r2SCAN with HSE06 band edges gives Sc vacancy in SrCuScSe2S in Cmcm an unpaired electron number in the q = +1 state of 0.00, an unpaired electron number in the q = -1 state of 0.00, an unpaired electron number in the q = -2 state of 1 and an unpaired electron number in the q = -3 state of 0.00.
r2SCAN with HSE06 band edges predicts that H at an interstitial site in Mg6Se5S in C2/m (at the chemical potential limit most favorable to the defect) has a defect formation energy ΔHD,q (q = +1, EF = EV) of 0.57 eV and a defect formation energy ΔHD,q (q = -1, EF = EV) of 5.03 eV.
r2SCAN+U predicts that Ba3Fe2O6(103) surface in I4/mmm (outermost layer Ba, subsurface O, from the bulk band edges) has an IP of 3.4 eV.
r2SCAN predicts that SrCaCuSi3(010) surface in Fmmm (outermost layer half a plane of SrCa, subsurface CuSi3) has an electron work function of 2.1 eV.